Computed values

According to GGA-PBEsol, Co3NiSi4 in R3 (at 6 GPa) has a cell volume per atom of 10.4 Å³/atom.

According to vdW-DF, hexagonal Ni<sub>4</sub>MgGe in P-6m2 (at 15 GPa) has a calculated electronic band gap of 0.00 eV.